Calculated properties

Na2HgTe2 (space group P21/m), in the In2HgTe2 lattice
functional: DFT-PBEsol
lowest Γ-point phonon frequency excluding acoustic modes (imaginary reported as negative): -94.93 cm⁻¹

GaTaO4 (space group Cmmm)
functional: DFT-PBEsol
lowest Γ-point phonon frequency excluding acoustic modes (imaginary reported as negative): 97.09 cm⁻¹
average electronic part of the relative permittivity: 5.155
mean κ_lat (T = 300 K): 15.77 W/(m·K)
isotropic average of the lattice thermal conductivity tensor at 300 K in the absence of isotopic disorder: 15.82 W/(m·K)
direction-averaged n(0): 2.271

AuAg2 (space group C2/m), (001) biaxial strain, ε = -1.5%
functional: EAM (force field)
lowest Γ-point phonon frequency excluding acoustic modes (imaginary reported as negative): 60.87 cm⁻¹

AgCr4NiTe8 (space group F-43m)
functional: PET-OMat-S (machine-learned potential)
lowest Γ-point phonon frequency excluding acoustic modes (imaginary reported as negative): 64.70 cm⁻¹

Sr3S2Te (space group P-3m1)
functional: DFT-PBEsol
lowest Γ-point phonon frequency excluding acoustic modes (imaginary reported as negative): 76.93 cm⁻¹
average electronic part of the relative permittivity: 5.500
direction-averaged n(0): 2.345

TiCu3 (space group Pm-3m), in the TiPd3 lattice
functional: EAM (force field)
lowest Γ-point phonon frequency excluding acoustic modes (imaginary reported as negative): 109.4 cm⁻¹

Cl (space group P21/c), at a pressure of 4.5 GPa
functional: BEEF-vdW
lowest Γ-point phonon frequency excluding acoustic modes (imaginary reported as negative): 91.53 cm⁻¹

Zn6S5Te (space group Cm), uniaxially strained by +2% along [010], zero transverse strain
functional: DFT-r2SCAN
lowest Γ-point phonon frequency excluding acoustic modes (imaginary reported as negative): 50.31 cm⁻¹

ZnGeO3 (space group P-1), on the lattice of ZnTiO3
functional: DFT-PBEsol
lowest Γ-point phonon frequency excluding acoustic modes (imaginary reported as negative): 81.81 cm⁻¹
average electronic part of the relative permittivity: 3.540
direction-averaged n(0): 1.881

YRuAl2 (space group Cmcm), in the YCoAl2 lattice
functional: DFT-PBEsol
lowest Γ-point phonon frequency excluding acoustic modes (imaginary reported as negative): 79.73 cm⁻¹

Y4ZrNbZn6 (space group C2/m)
functional: DFT-r2SCAN
lowest Γ-point phonon frequency excluding acoustic modes (imaginary reported as negative): 56.91 cm⁻¹

BaRhAu2 (space group R-3m)
functional: DFT-PBEsol
lowest Γ-point phonon frequency excluding acoustic modes (imaginary reported as negative): 48.93 cm⁻¹
phonon-induced electrical resistivity parallel to the basal plane at 300 K: 20.54 μΩ cm
phonon contribution to the c-axis resistivity at 300 K: 120.5 μΩ cm
λ_e-ph: 0.364
conduction-electron mean free path at 300 K: 6.407 nm